Calculated properties

According to r2SCAN meta-GGA, monoclinic Mn4Si3 [P2_1/c, #14] has a V/N of 12.3 Å3/atom.

According to HSE06 hybrid DFT, cubic Ba3Nb2Tc2O12 [Pn-3m, #224] has a V/N of 13.5 Å3/atom.

At the r2SCAN meta-GGA level, Ca2Cu5N3 [Cmmm] shows a ΔE_f of -0.17 eV atom⁻¹.

According to r2SCAN+rVV10, triclinic RuNbO5 [P-1, #2] has a net spin moment of 0.00 μB per atom.

According to r2SCAN meta-GGA, tetragonal NbCrMnAl5 [I4mm, #107] has a V/N of 14.7 Å3/atom.

According to r2SCAN meta-GGA, orthorhombic VWN3 [Fddd, #70] has a V/N of 10.3 Å3/atom.

According to r2SCAN meta-GGA, orthorhombic B6As [Pmna, #53] has a density ρ of 3.48 g cm⁻³, an energy relative to the most stable decomposition products of 174 meV/atom and an energy of cohesion of 5.75 eV atom⁻¹. In experiments on B6As (rhombohedral, R-3m), the density is 3.58 g/cm³.

At the r2SCAN meta-GGA level, triclinic Ba2Sc2Se5 [P-1, #2] shows a ΔE_f of -2.15 eV atom⁻¹.